Relaxed structures from a DFT study of Cu on Zr's site at the coherent twin boundary through the cations on (111) in ZrN (Fm-3m)

They can include metastable forms and reference structures, such as a clean host or a free molecule. Learned potentials proposed many of the starting structures, and made any amorphous part.

A guest at one site (CuN126Zr125), relaxed in r2SCAN:
252
Lattice="9.7285 0 0 -4.8643 8.4252 0 0 0 37.2119" pbc="T T T"
Zr 1.621 0.936 1.273
Zr 4.864 0.939 1.277
Zr 8.107 0.939 1.277
Zr -0.002 3.743 1.277
Zr 3.245 3.743 1.277
Zr 6.486 3.745 1.274
Zr -1.624 6.552 1.277
Zr 1.621 6.553 1.261
Zr 4.867 6.552 1.277
N 0.002 1.871 2.595
N 3.241 1.871 2.595
N 6.486 1.872 2.59
N -1.621 4.681 2.59
N 1.621 4.677 2.586
N 4.864 4.681 2.59
N -3.243 7.491 2.595
N -0.003 7.491 2.586
N 3.246 7.491 2.586
Zr 0.005 0.003 3.922
Zr 3.238 0.003 3.922
Zr 1.621 2.803 3.922
Zr 4.869 2.811 3.914
Zr 8.103 2.811 3.914
Zr 0.003 5.619 3.907
Zr 3.24 5.619 3.907
Zr 6.486 5.612 3.914
Zr 1.621 8.421 3.907
N 1.621 6.553 5.218
N 1.621 0.936 5.27
N 4.856 0.943 5.262
N 8.116 0.943 5.262
N -0.002 3.733 5.262
N 3.245 3.733 5.262
N 6.486 3.745 5.263
N -1.632 6.557 5.262
N 4.875 6.557 5.262
Zr 1.621 4.709 6.541
Zr 0.025 7.475 6.541
Zr 3.218 7.475 6.541
Zr 0.023 1.859 6.609
Zr 3.22 1.859 6.609
Zr 6.486 1.873 6.568
Zr -1.622 4.68 6.568
Zr 4.865 4.68 6.568
Zr -3.243 7.516 6.609
N 1.621 2.87 7.821
N -1.568 8.394 7.821
N 4.811 8.394 7.821
N 6.486 0.001 7.851
N -1.606 2.8 7.859
N 4.849 2.8 7.859
N -3.243 5.634 7.859
N -0.001 5.616 7.851
N 3.244 5.616 7.851
Cu 1.621 0.936 9.247
Zr 4.857 0.907 9.247
Zr 8.114 0.907 9.247
Zr 6.486 3.745 9.247
Zr 0.029 3.753 9.247
Zr 3.214 3.753 9.247
Zr -1.599 6.574 9.247
Zr 1.621 6.553 9.247
Zr 4.842 6.574 9.247
N 6.486 0.001 10.643
N -1.606 2.8 10.635
N 4.849 2.8 10.635
N -3.243 5.634 10.635
N -0.001 5.616 10.643
N 3.244 5.616 10.643
N 1.621 2.87 10.673
N -1.568 8.394 10.673
N 4.811 8.394 10.673
Zr 0.023 1.859 11.885
Zr 3.22 1.859 11.885
Zr 6.486 1.873 11.926
Zr -1.622 4.68 11.926
Zr 4.865 4.68 11.926
Zr -3.243 7.516 11.885
Zr 1.621 4.709 11.953
Zr 0.025 7.475 11.953
Zr 3.218 7.475 11.953
N 1.621 0.936 13.224
N 4.856 0.943 13.232
N 8.116 0.943 13.232
N -0.002 3.733 13.232
N 3.245 3.733 13.232
N 6.486 3.745 13.231
N -1.632 6.557 13.232
N 4.875 6.557 13.232
N 1.621 6.553 13.275
Zr 0.005 0.003 14.572
Zr 3.238 0.003 14.572
Zr 1.621 2.803 14.572
Zr 4.869 2.811 14.58
Zr 8.103 2.811 14.58
Zr 0.003 5.619 14.587
Zr 3.24 5.619 14.587
Zr 6.486 5.612 14.58
Zr 1.621 8.421 14.587
N 0.002 1.871 15.899
N 3.241 1.871 15.899
N 6.486 1.872 15.904
N -1.621 4.681 15.904
N 1.621 4.677 15.908
N 4.864 4.681 15.904
N -3.243 7.491 15.899
N -0.003 7.491 15.908
N 3.246 7.491 15.908
Zr 1.621 0.936 17.221
Zr 4.864 0.939 17.217
Zr 8.107 0.939 17.217
Zr -0.002 3.743 17.217
Zr 3.245 3.743 17.217
Zr 6.486 3.745 17.22
Zr -1.624 6.552 17.217
Zr 1.621 6.553 17.233
Zr 4.867 6.552 17.217
N 3.244 0 18.545
N 6.486 0.002 18.546
N 9.728 0 18.545
N -1.621 2.808 18.549
N 1.621 2.809 18.545
N 4.864 2.808 18.549
N -3.243 5.617 18.549
N -0.002 5.616 18.546
N 3.245 5.616 18.546
Zr 0 1.872 19.875
Zr 3.242 1.872 19.875
Zr 6.486 1.87 19.874
Zr -1.619 4.682 19.874
Zr 1.621 4.681 19.876
Zr 4.862 4.682 19.874
Zr -3.243 7.489 19.875
Zr 0 7.489 19.876
Zr 3.243 7.489 19.876
N 1.621 0.936 21.189
N 4.863 0.937 21.189
N 8.108 0.937 21.189
N 0 3.743 21.189
N 3.243 3.743 21.189
N 6.486 3.745 21.185
N -1.623 6.554 21.189
N 1.621 6.553 21.188
N 4.865 6.554 21.189
Zr 0 0 22.509
Zr 3.243 0 22.509
Zr 6.486 0 22.509
Zr -1.622 2.809 22.51
Zr 1.621 2.809 22.509
Zr 4.865 2.809 22.51
Zr -3.243 5.616 22.51
Zr 0 5.617 22.509
Zr 3.243 5.617 22.509
N 0.001 1.872 23.862
N 3.242 1.872 23.862
N 6.486 1.872 23.862
N -1.621 4.681 23.862
N 1.621 4.68 23.863
N 4.864 4.681 23.862
N -3.243 7.49 23.862
N 0 7.489 23.863
N 3.243 7.489 23.863
Zr 1.621 0.936 25.172
Zr 4.865 0.937 25.17
Zr 8.106 0.937 25.17
Zr -0.001 3.745 25.17
Zr 3.244 3.745 25.17
Zr 6.486 3.745 25.169
Zr -1.622 6.552 25.17
Zr 1.621 6.553 25.171
Zr 4.864 6.552 25.17
N 0 0 26.45
N 3.243 0 26.45
N 1.621 2.808 26.45
N 6.486 0 26.45
N -1.622 2.809 26.451
N 4.865 2.809 26.451
N -3.243 5.616 26.451
N 0 5.617 26.45
N 3.243 5.617 26.45
Zr -0.001 1.873 27.853
Zr 3.243 1.873 27.853
Zr 6.486 1.872 27.853
Zr -1.621 4.681 27.853
Zr 1.621 4.681 27.853
Zr 4.864 4.681 27.853
Zr -3.243 7.488 27.853
Zr 0 7.489 27.853
Zr 3.243 7.489 27.853
N 0 0 29.256
N 3.243 0 29.256
N 6.486 0 29.255
N -1.622 2.809 29.255
N 1.621 2.808 29.256
N 4.865 2.809 29.255
N -3.243 5.616 29.255
N 0 5.617 29.255
N 3.243 5.617 29.255
Zr 1.621 0.936 30.534
Zr 4.865 0.937 30.535
Zr 8.106 0.937 30.535
Zr -0.001 3.745 30.535
Zr 3.244 3.745 30.535
Zr 6.486 3.745 30.537
Zr -1.622 6.552 30.535
Zr 1.621 6.553 30.535
Zr 4.864 6.552 30.535
N 0.001 1.872 31.844
N 3.242 1.872 31.844
N 6.486 1.872 31.844
N -1.621 4.681 31.844
N 1.621 4.68 31.843
N 4.864 4.681 31.844
N -3.243 7.49 31.844
N 0 7.489 31.843
N 3.243 7.489 31.843
Zr 0 0 33.197
Zr 3.243 0 33.197
Zr 6.486 0 33.197
Zr -1.622 2.809 33.196
Zr 1.621 2.809 33.197
Zr 4.865 2.809 33.196
Zr -3.243 5.616 33.196
Zr 0 5.617 33.197
Zr 3.243 5.617 33.197
N 1.621 0.936 34.517
N 4.863 0.937 34.517
N 8.108 0.937 34.517
N 0 3.743 34.517
N 3.243 3.743 34.517
N 6.486 3.745 34.52
N -1.623 6.554 34.517
N 1.621 6.553 34.518
N 4.865 6.554 34.517
Zr 0 1.872 35.831
Zr 3.242 1.872 35.831
Zr 6.486 1.87 35.831
Zr -1.619 4.682 35.831
Zr 1.621 4.681 35.83
Zr 4.862 4.682 35.831
Zr -3.243 7.489 35.831
Zr 0 7.489 35.83
Zr 3.243 7.489 35.83
N 3.244 0 37.16
N 6.486 0.002 37.16
N 9.728 0 37.16
N -1.621 2.808 37.157
N 1.621 2.809 37.16
N 4.864 2.808 37.157
N -3.243 5.617 37.157
N -0.002 5.616 37.16
N 3.245 5.616 37.16

A guest at one site (CuN126Zr125), relaxed in r2SCAN:
252
Lattice="9.7285 0 0 -4.8643 8.4252 0 0 0 37.2119" pbc="T T T"
Zr 0 3.787 1.235
Zr -1.585 6.532 1.235
Zr 1.585 6.532 1.235
Zr 1.598 0.922 1.318
Zr 4.864 0.938 1.278
Zr 8.131 0.922 1.318
Zr 3.244 3.744 1.278
Zr 6.484 3.744 1.278
Zr 4.864 6.58 1.318
N 0 1.916 2.546
N -3.205 7.467 2.546
N 3.205 7.467 2.546
N 3.242 1.872 2.592
N 6.487 1.872 2.592
N -1.63 4.675 2.593
N 1.63 4.675 2.593
N 4.864 4.682 2.592
N 0 7.499 2.593
Zr -1.591 2.779 3.884
Zr 1.591 2.779 3.884
Zr 4.864 2.808 3.915
Zr 0 5.617 3.895
Zr -3.253 5.658 3.884
Zr 3.253 5.658 3.884
Zr -1.662 8.413 3.884
Zr 1.662 8.413 3.884
Cu 0 0 4.424
N 4.864 0.939 5.25
N 0 3.737 5.246
N 3.245 3.743 5.25
N 6.483 3.743 5.25
N -1.628 6.557 5.246
N 1.628 6.557 5.246
N 1.672 0.966 5.268
N 8.056 0.966 5.268
N 4.864 6.494 5.268
Zr -1.622 4.68 6.549
Zr 1.622 4.68 6.549
Zr 0 7.489 6.549
Zr 0 1.875 6.558
Zr 3.255 1.879 6.607
Zr 6.474 1.879 6.607
Zr 4.864 4.667 6.607
Zr -3.241 7.488 6.558
Zr 3.241 7.488 6.558
N 0 0 7.835
N -1.615 2.805 7.831
N 1.615 2.805 7.831
N -3.242 5.624 7.831
N 0 5.617 7.83
N 3.242 5.624 7.831
N -1.628 8.421 7.831
N 1.628 8.421 7.831
N 4.864 2.808 7.851
Zr 1.618 0.934 9.239
Zr 4.864 0.93 9.24
Zr 8.11 0.934 9.239
Zr 0 3.747 9.237
Zr 3.237 3.748 9.24
Zr 6.491 3.748 9.24
Zr -1.619 6.552 9.237
Zr 1.619 6.552 9.237
Zr 4.864 6.557 9.239
N 0 0 10.641
N 3.241 0.002 10.64
N 6.487 0.002 10.64
N 1.623 2.806 10.64
N 4.864 2.808 10.644
N 8.106 2.806 10.64
N 0 5.617 10.638
N 3.246 5.617 10.64
N 6.483 5.617 10.64
Zr 0 1.874 11.928
Zr 3.243 1.872 11.933
Zr 6.485 1.872 11.933
Zr -1.62 4.681 11.931
Zr 1.62 4.681 11.931
Zr 4.864 4.68 11.933
Zr -3.242 7.488 11.928
Zr 0 7.488 11.931
Zr 3.242 7.488 11.928
N 1.62 0.936 13.233
N 4.864 0.935 13.232
N 8.108 0.936 13.233
N 0 3.743 13.232
N 3.242 3.745 13.232
N 6.486 3.745 13.232
N -1.623 6.554 13.232
N 1.623 6.554 13.232
N 4.864 6.554 13.233
Zr 0 0 14.583
Zr 3.244 0 14.583
Zr 6.485 0 14.583
Zr -1.622 2.809 14.583
Zr 1.622 2.809 14.583
Zr 4.864 2.808 14.583
Zr -3.242 5.616 14.583
Zr 0 5.617 14.582
Zr 3.242 5.616 14.583
N 0 1.873 15.907
N 3.243 1.872 15.907
N 6.486 1.872 15.907
N -1.621 4.681 15.907
N 1.621 4.681 15.907
N 4.864 4.681 15.907
N -3.242 7.489 15.907
N 0 7.489 15.907
N 3.242 7.489 15.907
Zr 1.621 0.936 17.22
Zr 4.864 0.936 17.219
Zr 8.107 0.936 17.22
Zr 0 3.744 17.22
Zr 3.243 3.744 17.219
Zr 6.485 3.744 17.219
Zr -1.622 6.553 17.22
Zr 1.622 6.553 17.22
Zr 4.864 6.553 17.22
N 0 0 18.548
N 3.243 0 18.548
N 6.485 0 18.548
N -1.622 2.808 18.548
N 1.622 2.808 18.548
N 4.864 2.808 18.549
N -3.243 5.616 18.548
N 0 5.617 18.547
N 3.243 5.616 18.548
Zr 0 1.872 19.876
Zr 3.243 1.872 19.876
Zr 6.486 1.872 19.876
Zr -1.62 4.681 19.876
Zr 1.62 4.681 19.876
Zr 4.864 4.681 19.876
Zr -3.243 7.489 19.876
Zr 0 7.488 19.876
Zr 3.243 7.489 19.876
N 1.621 0.936 21.189
N 4.864 0.936 21.188
N 8.108 0.936 21.189
N 0 3.744 21.19
N 3.243 3.745 21.188
N 6.486 3.745 21.188
N -1.622 6.553 21.19
N 1.622 6.553 21.19
N 4.864 6.553 21.189
Zr 0 0 22.513
Zr 3.243 0.001 22.512
Zr 6.485 0.001 22.512
Zr 1.622 2.808 22.512
Zr 4.864 2.808 22.513
Zr 8.106 2.808 22.512
Zr 0 5.617 22.511
Zr 3.243 5.616 22.512
Zr 6.485 5.616 22.512
N 0 1.873 23.863
N 3.242 1.872 23.863
N 6.486 1.872 23.863
N -1.621 4.681 23.863
N 1.621 4.681 23.863
N 4.864 4.681 23.863
N -3.243 7.489 23.863
N 0 7.489 23.863
N 3.243 7.489 23.863
Zr 1.622 0.936 25.169
Zr 4.864 0.937 25.169
Zr 8.107 0.936 25.169
Zr 0 3.745 25.169
Zr 3.243 3.744 25.169
Zr 6.485 3.744 25.169
Zr -1.621 6.553 25.169
Zr 1.621 6.553 25.169
Zr 4.864 6.553 25.169
N 0 0 26.451
N 3.243 0 26.452
N 6.486 0 26.452
N -1.621 2.808 26.452
N 1.621 2.808 26.452
N 4.864 2.808 26.454
N -3.243 5.617 26.452
N 0 5.617 26.453
N 3.243 5.617 26.452
Zr 0 1.872 27.855
Zr 3.243 1.872 27.854
Zr 6.485 1.872 27.854
Zr -1.622 4.68 27.855
Zr 1.622 4.68 27.855
Zr 4.864 4.68 27.854
Zr -3.243 7.489 27.855
Zr 0 7.49 27.855
Zr 3.243 7.489 27.855
N 0 0 29.255
N 3.242 0.001 29.257
N 6.487 0.001 29.257
N 1.622 2.807 29.257
N 4.864 2.808 29.26
N 8.107 2.807 29.257
N 0 5.617 29.259
N 3.244 5.617 29.257
N 6.484 5.617 29.257
Zr 1.621 0.936 30.533
Zr 4.864 0.934 30.534
Zr 8.107 0.936 30.533
Zr 0 3.745 30.529
Zr 3.241 3.746 30.534
Zr 6.488 3.746 30.534
Zr -1.621 6.553 30.529
Zr 1.621 6.553 30.529
Zr 4.864 6.553 30.533
N 0 1.875 31.844
N 3.244 1.873 31.841
N 6.484 1.873 31.841
N -1.625 4.679 31.843
N 1.625 4.679 31.843
N 4.864 4.679 31.841
N -3.241 7.488 31.844
N 0 7.493 31.843
N 3.241 7.488 31.844
Zr 0 0 33.203
Zr 3.24 0.003 33.199
Zr 6.489 0.003 33.199
Zr 1.623 2.804 33.199
Zr 4.864 2.808 33.198
Zr 8.106 2.804 33.199
Zr 0 5.617 33.186
Zr 3.247 5.618 33.199
Zr 6.481 5.618 33.199
N 1.622 0.937 34.521
N 4.864 0.935 34.513
N 8.106 0.937 34.521
N 0 3.741 34.511
N 3.242 3.745 34.513
N 6.487 3.745 34.513
N -1.625 6.555 34.511
N 1.625 6.555 34.511
N 4.864 6.552 34.521
Zr 0 1.872 35.827
Zr 3.244 1.873 35.832
Zr 6.484 1.873 35.832
Zr -1.619 4.682 35.822
Zr 1.619 4.682 35.822
Zr 4.864 4.679 35.832
Zr -3.243 7.489 35.827
Zr 0 7.486 35.822
Zr 3.243 7.489 35.827
N 0 5.617 37.102
N 0 0 37.165
N 3.233 0.003 37.164
N 6.496 0.003 37.164
N 1.619 2.798 37.164
N 4.864 2.808 37.159
N 8.109 2.798 37.164
N 3.251 5.624 37.164
N 6.478 5.624 37.164

A guest at one site (CuN126Zr125), relaxed in r2SCAN:
252
Lattice="9.7285 0 0 -4.8643 8.4252 0 0 0 37.2119" pbc="T T T"
Zr 1.621 0.936 1.269
Zr 4.864 0.939 1.273
Zr 8.107 0.939 1.273
Zr -0.002 3.744 1.273
Zr 3.244 3.744 1.273
Zr 6.486 3.745 1.272
Zr -1.623 6.552 1.273
Zr 1.621 6.553 1.261
Zr 4.866 6.552 1.273
N 0 1.873 2.59
N 3.243 1.873 2.59
N 6.486 1.871 2.585
N -1.62 4.682 2.585
N 1.621 4.68 2.583
N 4.863 4.682 2.585
N -3.243 7.489 2.59
N -0.001 7.49 2.583
N 3.244 7.49 2.583
Zr 0.005 0.003 3.915
Zr 3.238 0.003 3.915
Zr 1.621 2.803 3.915
Zr 4.87 2.812 3.911
Zr 8.101 2.812 3.911
Zr 0.001 5.618 3.91
Zr 3.241 5.618 3.91
Zr 6.486 5.61 3.911
Zr 1.621 8.424 3.91
N 1.621 6.553 5.229
N 1.621 0.936 5.261
N 4.857 0.942 5.26
N 8.114 0.942 5.26
N -0.001 3.736 5.26
N 3.244 3.736 5.26
N 6.486 3.745 5.262
N -1.63 6.557 5.26
N 4.872 6.557 5.26
Zr 1.621 4.706 6.544
Zr 0.022 7.477 6.544
Zr 3.221 7.477 6.544
Zr 0.006 1.869 6.576
Zr 3.237 1.869 6.576
Zr 6.486 1.873 6.568
Zr -1.622 4.681 6.568
Zr 4.865 4.681 6.568
Zr -3.243 7.496 6.576
N 1.621 2.864 7.835
N -1.574 8.398 7.835
N 4.817 8.398 7.835
N 6.486 0.001 7.853
N -1.604 2.799 7.86
N 4.847 2.799 7.86
N -3.243 5.637 7.86
N -0.001 5.617 7.853
N 3.243 5.617 7.853
Cu 1.621 0.936 8.747
Zr 6.486 3.745 9.247
Zr 4.857 0.906 9.259
Zr 8.115 0.906 9.259
Zr 0.03 3.753 9.259
Zr 3.213 3.753 9.259
Zr -1.599 6.575 9.259
Zr 1.621 6.553 9.251
Zr 4.842 6.575 9.259
N 6.486 0.001 10.647
N -1.607 2.8 10.639
N 4.849 2.8 10.639
N -3.243 5.634 10.639
N -0.001 5.617 10.647
N 3.244 5.617 10.647
N 1.621 2.882 10.694
N -1.558 8.389 10.694
N 4.8 8.389 10.694
Zr 0.031 1.854 11.877
Zr 3.211 1.854 11.877
Zr 6.486 1.874 11.93
Zr -1.623 4.68 11.93
Zr 4.865 4.68 11.93
Zr -3.243 7.526 11.877
Zr 1.621 4.71 11.959
Zr 0.025 7.475 11.959
Zr 3.217 7.475 11.959
N 1.621 0.936 13.231
N 4.856 0.944 13.238
N 8.115 0.944 13.238
N -0.003 3.734 13.238
N 3.245 3.734 13.238
N 6.486 3.745 13.237
N -1.632 6.556 13.238
N 4.875 6.556 13.238
N 1.621 6.553 13.287
Zr 0.003 0.002 14.577
Zr 3.24 0.002 14.577
Zr 1.621 2.805 14.577
Zr 4.868 2.811 14.583
Zr 8.103 2.811 14.583
Zr 0.005 5.62 14.597
Zr 3.238 5.62 14.597
Zr 6.486 5.613 14.583
Zr 1.621 8.42 14.597
N 0.002 1.871 15.9
N 3.24 1.871 15.9
N 6.486 1.874 15.906
N -1.622 4.68 15.906
N 1.621 4.675 15.912
N 4.865 4.68 15.906
N -3.243 7.492 15.9
N -0.005 7.492 15.912
N 3.248 7.492 15.912
Zr 1.621 0.936 17.222
Zr 4.864 0.94 17.22
Zr 8.107 0.94 17.22
Zr -0.003 3.743 17.22
Zr 3.246 3.743 17.22
Zr 6.486 3.745 17.225
Zr -1.624 6.552 17.22
Zr 1.621 6.553 17.234
Zr 4.867 6.552 17.22
N -0.001 0 18.548
N 3.244 0 18.548
N 6.486 0.002 18.55
N 1.621 2.81 18.548
N -0.001 5.616 18.55
N 3.244 5.616 18.55
N -1.62 2.808 18.552
N 4.863 2.808 18.552
N -3.243 5.618 18.552
Zr 0.001 1.872 19.878
Zr 3.242 1.872 19.878
Zr 6.486 1.87 19.877
Zr -1.62 4.682 19.877
Zr 1.621 4.68 19.881
Zr 4.862 4.682 19.877
Zr -3.243 7.49 19.878
Zr -0.001 7.49 19.881
Zr 3.243 7.49 19.881
N 1.621 0.936 21.191
N 4.864 0.937 21.191
N 8.107 0.937 21.191
N -0.001 3.744 21.191
N 3.243 3.744 21.191
N 6.486 3.745 21.188
N -1.623 6.553 21.191
N 1.621 6.553 21.19
N 4.865 6.553 21.191
Zr -0.001 0 22.509
Zr 3.243 0 22.509
Zr 6.486 0 22.51
Zr -1.622 2.809 22.511
Zr 1.621 2.809 22.509
Zr 4.865 2.809 22.511
Zr -3.243 5.616 22.511
Zr 0 5.617 22.51
Zr 3.242 5.617 22.51
N 0.002 1.872 23.864
N 3.241 1.872 23.864
N 6.486 1.872 23.863
N -1.621 4.681 23.863
N 1.621 4.68 23.865
N 4.864 4.681 23.863
N -3.243 7.491 23.864
N -0.001 7.49 23.865
N 3.243 7.49 23.865
Zr 1.621 0.936 25.174
Zr 4.865 0.937 25.172
Zr 8.106 0.937 25.172
Zr -0.001 3.746 25.172
Zr 3.244 3.746 25.172
Zr 6.486 3.745 25.17
Zr -1.621 6.552 25.172
Zr 1.621 6.553 25.172
Zr 4.864 6.552 25.172
N 0 0 26.449
N 3.243 0 26.449
N 1.621 2.809 26.449
N 6.486 0 26.45
N -1.622 2.809 26.45
N 4.865 2.809 26.45
N -3.243 5.617 26.45
N 0 5.617 26.45
N 3.242 5.617 26.45
Zr -0.001 1.873 27.852
Zr 3.243 1.873 27.852
Zr 6.486 1.872 27.852
Zr -1.621 4.681 27.852
Zr 1.621 4.681 27.852
Zr 4.864 4.681 27.852
Zr -3.243 7.489 27.852
Zr 0 7.489 27.852
Zr 3.243 7.489 27.852
N 0 0 29.255
N 3.243 0 29.255
N 6.486 0 29.255
N -1.622 2.809 29.254
N 1.621 2.809 29.255
N 4.865 2.809 29.254
N -3.243 5.616 29.254
N 0 5.617 29.255
N 3.243 5.617 29.255
Zr 1.621 0.936 30.533
Zr 4.865 0.937 30.536
Zr 8.106 0.937 30.536
Zr -0.001 3.745 30.536
Zr 3.244 3.745 30.536
Zr 6.486 3.745 30.537
Zr -1.622 6.552 30.536
Zr 1.621 6.553 30.536
Zr 4.864 6.552 30.536
N 0.001 1.872 31.843
N 3.242 1.872 31.843
N 6.486 1.872 31.843
N -1.621 4.681 31.843
N 1.621 4.681 31.842
N 4.864 4.681 31.843
N -3.243 7.491 31.843
N 0 7.489 31.842
N 3.243 7.489 31.842
Zr -0.001 0 33.194
Zr 3.243 0 33.194
Zr 6.486 0 33.194
Zr -1.623 2.81 33.193
Zr 1.621 2.809 33.194
Zr 4.866 2.81 33.193
Zr -3.243 5.615 33.193
Zr 0 5.617 33.194
Zr 3.243 5.617 33.194
N 1.621 0.936 34.515
N 4.863 0.937 34.515
N 8.108 0.937 34.515
N 0 3.744 34.515
N 3.242 3.744 34.515
N 6.486 3.745 34.519
N -1.622 6.554 34.515
N 1.621 6.553 34.515
N 4.865 6.554 34.515
Zr 0 1.872 35.829
Zr 3.242 1.872 35.829
Zr 6.486 1.87 35.829
Zr -1.619 4.682 35.829
Zr 1.621 4.682 35.829
Zr 4.862 4.682 35.829
Zr -3.243 7.49 35.829
Zr 0 7.489 35.829
Zr 3.242 7.489 35.829
N -0.001 0 37.158
N 3.244 0 37.158
N 6.486 0.002 37.158
N -1.622 2.809 37.155
N 1.621 2.81 37.158
N 4.864 2.809 37.155
N -3.243 5.617 37.155
N -0.002 5.616 37.158
N 3.245 5.616 37.158
